Ga1 N4 Sc2 Y1 (Pm, No. 6), Mg dopant on a Sc site (site 2 of 2), 1 of 8 replaced | PBEsol (remark: doubtful) | total spin moment ms of the cell 0.319 μB | largest on-site spin moment 0.049 μB